First-principles data

| compound | symmetry | functional | remark | maximum magnetic moment on an individual atom [μB] | magnetization [T] | energy by which FM order is favored over the best competing order [meV per magnetic atom] |
|---|---|---|---|---|---|---|
| ZnSc2CrO6 | No. 73 | r2SCAN+U | the magnetic order is undecided | 1.74 | 0.21 | 1 |